| formula | system | method | remark | result |
|---|---|---|---|---|
| amorphous In-Ga-Zn oxide (In:Ga:Zn = 5:1:3) | O atom (of a hydroxyl; neighbours Zn at 2.04 Å (which has 4 O), Zn at 2.11 Å (4 O), In at 2.30 Å (5 O); H at 0.991 Å; 0.99 Å from the defect) at an O vacancy holding two H (charge +2; as one H on metal and a hydroxyl; the missing O was bonded to 2 In and 1 Zn; nearest metals In at 2.0 Å, In at 2.1 Å, Zn at 2.3 Å, In at 3.2 Å and Zn at 3.3 Å) | LAK ΔSCF on r²SCAN geometries | a learned potential made the glass; without the cell's charged background, about 0.2 eV higher per unit of positive charge | core-level O 1s binding-energy shift (relative to its element's mean in the defect-free film) 1.60 eV |
| elementary step Al(C$_{2}$H$_{5}$)F* → AlF* + C$_{2}$H$_{5}$* on IrAl(110) with mixed Al/Ir termination | - | harmonic transition-state theory on r²SCAN+rVV10//rev-vdW-DF2 | the same calculation in rev-vdW-DF2 missed its lab check on barriers | log10 of the forward rate constant in s⁻¹ (200 °C) 5.3; log10 of the forward rate constant in s⁻¹ (300 °C) 6.6; log10 of the forward rate constant in s⁻¹ (400 °C) 7.5; log10 of the backward rate constant in s⁻¹ (300 °C, per site at unit coverages) 5.7 |
| GaN (P63mc) with Si on 6.25% of the N sites (2.7×10²¹ cm⁻³) | periodic array of neutral dopants, at the undoped r2SCAN lattice, no spin-orbit coupling | TASK on r²SCAN geometries | not checked against measurements | shift of the conduction band edge on doping (aligned at the host's cores) 0.078 eV; spectral weight kept by the conduction band edge 81 %; share of the conduction band edge on Si 0.8 %; spin splitting of the conduction band edge (minority minus majority) 0.019 eV |
| clean (111)-oriented platinum surface | one impact of a neutral 6.8 eV Xe atom, 45° off-normal incidence, aimed along a line 1.63 Å from one top-layer Pt atom and 1.95 Å from another, substrate temperature 0 K, depths relative to the highest substrate atom, negative above it | r²SCAN molecular dynamics | one trajectory, not a mean | kinetic energy of the slab (at 1.3 fs) 0.00 eV; kinetic energy of the slab (at 24 fs) 0.00 eV; kinetic energy of the slab (at 44.4 fs) 0.00 eV; kinetic energy of the slab (at 64.8 fs) 0.00 eV; kinetic energy of the slab (at 85.5 fs) 0.01 eV; kinetic energy of the slab (at 107.2 fs) 0.07 eV |
| reaction AlCl3* → AlCl2* + Cl* on Al-terminated θ-CuAl2(001) precovered with 15.7 Al per nm² | slab cell with a surface area of 1.46 nm² | harmonic transition-state theory on r²SCAN+rVV10//rev-vdW-DF2 | the same calculation in rev-vdW-DF2 missed its lab check on clean surfaces' barriers; may be too fast, as any rise to the separated fragments isn't counted | log10 of the forward rate constant in s⁻¹ (200 °C) 10.0; log10 of the forward rate constant in s⁻¹ (300 °C) 10.6; log10 of the forward rate constant in s⁻¹ (400 °C) 10.9; log10 of the reaction probability per collision from the gas (300 °C) 0.0 |
| a-SiO$_{2}$ with a surface OH coverage of 4.1 per nm² | trichloro(cyclopentadienyl)hafnium adsorbed on a full inhibitor layer of bis(dimethylamino)dimethylsilane (bound by SiMe2(NMe2)2 + H* → SiC4H12N* + C2H7N; 2.1 per nm²), in-plane cell area 1.45 nm² | optB88-vdW//r²SCAN+rVV10 | not checked against measurements; one patch of a glass that a learned potential made; the slab has a lower form | molecular adsorption energy (negative if bound) -1.00 eV |
| a 3-layer stack of MoSe2 in AbA CaC AcA stacking | sites lettered from the bottom, anions in capitals | HSE06 on r²SCAN+rVV10 geometries | not checked against measurements | mean electrostatic potential at layer 2's atoms minus layer 1's (from the bottom) 53.3 mV; mean electrostatic potential at layer 3's atoms minus layer 2's (from the bottom) -7.1 mV |
| amorphous InGaZnO4 (cooled at 270 K/ps) | O atom (bonded to 1 Ga and 3 Zn; 2.72 Å from the defect) at interstitial H (charge -1; as a hydroxyl; nearest metals Ga at 2.5 Å, Ga at 2.6 Å, Zn at 2.6 Å, Ga at 2.8 Å and Zn at 2.9 Å) | HSE06 on r²SCAN geometries | such values missed their lab check; a learned potential made the glass; it may ionize in a larger cell; metals trap two of the electrons, and in HSE06 such forms are almost never as stable as charge +1 | quadrupole coupling C_Q of ¹⁷O 2.68 MHz |
| Hf$_{0.5}$Zr$_{0.5}$O$_{2}$ in the polar orthorhombic Pca2_1 structure with Al replacing 6.25% of the cations and O vacancies on 1.56% (compensating) and 3.12% (uncompensated) of the O sites | cell relaxed to zero stress, single Hf$_{15}$Zr$_{15}$Al$_{2}$O$_{61}$ SQS, all units switched together via the tetragonal structure | HSE06 on r²SCAN+rVV10 geometries | not checked against measurements | switching barrier 63.5 meV per formula unit |
| Si(100)-(2×1):Cl with one Cl on each dimer atom | etch step (*Si)2SiCl2 + HCl(g) → (*Si)SiCl3 + *SiH (HCl breaking the Si-Si back bond; once the site has reacted with 1 HCl), 1.18 nm² slab cell | transition-state theory on rev-vdW-DF2//r²SCAN+rVV10 | r2SCAN+rVV10 missed its lab check on barriers; includes the strain of a crowded layer | log10 of the rate of crossing the barrier in s⁻¹ (from the gas at 1 Torr, per free site, 25 °C) -21.1; log10 of the rate of crossing the barrier in s⁻¹ (from the gas at 1 Torr, per free site, 250 °C) -11.0; log10 of the rate of crossing the barrier in s⁻¹ (from the gas at 1 Torr, per free site, 600 °C) -5.5; log10 of the rate constant of crossing the barrier in s⁻¹ (from the adsorbed state, 25 °C) -15.4; log10 of the rate constant of crossing the barrier in s⁻¹ (from the adsorbed state, 250 °C) -4.3 |
| zinc replacing one silicon atom in the topmost atomic plane of the cobalt/silicon-terminated (100) surface of CoSi | - | BEEF-vdW on rescaled rev-vdW-DF2 geometries | the same calculation in rev-vdW-DF2 missed its lab check on pure metals; the clean slab may be magnetic | substitution energy (Zn taken from solid Zn, Si returned to solid Si) 0.86 eV |
| pristine TiN(100) | H2O adsorbed on a full inhibitor layer of butanethiol (bound by BuSH → C4H9S* + ½ H2; 5.6 per nm²), in-plane cell area 1.78 nm² | r²SCAN+rVV10 | this method missed its lab check on layers' densities and losses; includes a rearrangement of the surface | molecular adsorption energy (negative if bound) -0.79 eV |
| reaction Ru(dmbd)(CO)3* → Ru(CO)3* + dmbd* on Ru(0001) precovered with 5.0 O per nm² | 1.59 nm² cell, dmbd: 2,3-dimethylbutadiene | harmonic transition-state theory on optB88-vdW//rev-vdW-DF2 | the same calculation in rev-vdW-DF2 missed its lab check on clean surfaces' barriers; the layer rearranges into a higher form than its reference, and a lower one may exist; a lower path may have been missed; only an estimate, as no saddle converged; may be too fast, as any rise to the separated fragments isn't counted; further bonds break past the saddle | log10 of the forward rate constant in s⁻¹ (200 °C) -9.9; log10 of the forward rate constant in s⁻¹ (300 °C) -6.0; log10 of the forward rate constant in s⁻¹ (400 °C) -3.3; log10 of the reaction probability per collision from the gas (300 °C, if the layer doesn't block it) -2.6 |
| the gas-phase reaction MoOCl4 + Si(NH2)(OSiH3)3 → Mo(NHSi(OSiH3)3)(OH)Cl4 | second reactant: a molecular model of an amino group on oxide; surface modeled: silicon oxynitride | ωB97X-D3(BJ) | - | H-N distance (broken bond, in the product) 3.04 Å; H-N Mayer bond order (broken bond, in the product) 0.00; Mo-N distance (new bond in the product) 1.89 Å; Mo-N Mayer bond order (new bond in the product) 1.27; H-O distance (new bond in the product) 0.97 Å; H-O Mayer bond order (new bond in the product) 0.91 |
| (CH3)2NNH2 adsorbed on Ir(111) | - | r²SCAN+rVV10//rev-vdW-DF2 | the same calculation in rev-vdW-DF2 missed its lab check on binding energies | harmonic free energy of adsorption at 10 Pa (200 °C) -0.76 eV; harmonic free energy of adsorption at 10 Pa (300 °C) -0.48 eV; harmonic free energy of adsorption at 10 Pa (400 °C) -0.20 eV |
| thermal atomic layer deposition of Mo on Mo(110) using MoOCl$_{3}$, CH$_{3}$CH$_{2}$I and H$_{2}$, pulsed in that order | doses: 10 Pa for 2 s then 100 Pa for 10 s then 100 Pa for 10 s, with 5 s purges | a mean-field microkinetic model on optB88-vdW//rev-vdW-DF2 (worse than guessing on published processes) | this model missed its lab check; saturation is unsure, as dense layers rebuild the surface; no growth of Mo; that may be false, as this functional puts deposition too far uphill; not yet steady | net Mo growth per cycle (200 °C) 0.0056 atoms/nm² |